Task: estimate the RPBE result for a Si dangling bond (backed by three Si, a centre of the Pb family) near the interface of Si(110)/SiO₂ interface (0.9 Å into the Si from interface 1, total charge 0, reaction: Si• + H2O → Si-OH + H) (remark: one path at one site in one model; the bonds that change differ from those named; the released atom ends up bonded, not free; not checked against measurements).
Answer: apparent activation energy relative to the separated neutral dangling bond and gas-phase H₂O 1.22 eV and energy change from the isolated neutral dangling bond and gaseous H₂O to the final state 0.34 eV

Task: estimate the HSE06 hybrid DFT result for a Si DB (Si_3 back-bonded) near SiO₂/Si₀.₇₅Ge₀.₂₅(001), with Si₀.₇₅Ge₀.₂₅ strained to Si (0.8 Å into the Si0.75Ge0.25 from interface 2, total charge 0, reaction: Si• + H2O → Si-OH + H) (remark: one path at one site in one model; the bonds that change differ from those named; the released atom ends up bonded, not free; not checked against measurements).
Answer: apparent activation energy relative to the separated neutral dangling bond and gas-phase H₂O 1.05 eV and energy change from the isolated neutral dangling bond and gaseous H₂O to the final state 0.13 eV